Simulation summary

NaCl-type MgSe, +1.5% uniaxial strain along [110] | GGA-PBEsol | energy relative to the unstrained cell: 1.433 meV/atom | uniaxial stress, positive in tension: 1.493 GPa
ordered Ga0.25Al0.75N in P-43m, -2% biaxial strain in the (001) plane | PET-OMAD-S (machine-learned potential) | energy relative to the unstrained cell: 7.455 meV/atom | mean in-plane stress, positive in tension: -5.741 GPa
In4N3As in Amm2, +2% biaxial strain in the (010) plane | GFN1-xTB (tight binding) | energy relative to the unstrained cell: 4.429 meV/atom | mean in-plane stress, positive in tension: 1.828 GPa
Au3Ag2In2Bi3 in C2/m, +1.5% shear strain between [100] and [010] | GGA-PBEsol | energy relative to the unstrained cell: 0.379 meV/atom | shear stress: 0.308 GPa
SnSiO4 in P21, -1.5% biaxial strain in the (010) plane | GGA-PBEsol | energy relative to the unstrained cell: 1.528 meV/atom | mean in-plane stress, positive in tension: -0.758 GPa
Ruddlesden–Popper K2La2Ti3O10, +0.8% biaxial strain in the (110) plane | MACE-MPA-0 (machine-learned potential) | energy relative to the unstrained cell: 1.009 meV/atom | mean in-plane stress, positive in tension: 1.457 GPa
ordered In0.5Ga0.5Se, sheet, +1% biaxial strain in its plane | GGA-PBEsol | energy relative to the unstrained cell: 1.470 meV/atom | mean in-plane stress, positive in tension: 0.781 N/m
Cu2InGaSe4 in I-4, +2% biaxial strain in the (001) plane | GGA-PBE | energy relative to the unstrained cell: 3.559 meV/atom | mean in-plane stress, positive in tension: 1.238 GPa